1. K2CoPdF6 (P21/c): r²SCAN+U calculated band-gap energy 1.67 eV
2. cotunnite (PbCl2): r²SCAN+rVV10 crystallographic density Dx 5.97 g/cc, formation energy ΔEcp relative to the most competing phases -754 meV/atom, crystal binding energy relative to isolated atoms 3.37 eV per atom; vs observed: density 5.81 g/cm³, cohesive energy 2.74 eV per atom (heats of formation)